clean Cu(111) surface, bis(cyclopentadienyl)nickel adsorbed on a full inhibitor layer of aniline (bound by aniline → C6H6N* + ½ H2; 5.4 per nm²), less one molecule per cell,, 1.48 nm² supercell by rev-vdW-DF2//r2SCAN+rVV10 (remark: not checked against measurements) -> molecular adsorption energy (negative if bound) -0.52 eV
clean a-HfO2 surface, tetrakis(dimethylamido)hafnium adsorbed on a full inhibitor layer of aniline (bound by aniline → C6H6N* + H*; 1.7 per nm²), less one molecule per cell,, 1.19 nm² supercell by transition-state theory on r2SCAN+rVV10 (remark: not checked against measurements; one patch of a glass that a learned potential made; the reference layer relaxed to a lower form; with estimated vibrations) -> Arrhenius activation energy of molecular desorption (250 °C) 3.12 eV, log10 of the prefactor of molecular desorption in s⁻¹ (250 °C) 23.0, log10 of the rate constant of molecular desorption in s⁻¹ (150 °C) -14.2, log10 of the rate constant of molecular desorption in s⁻¹ (250 °C) -7.1, log10 of the rate constant of molecular desorption in s⁻¹ (350 °C) -2.3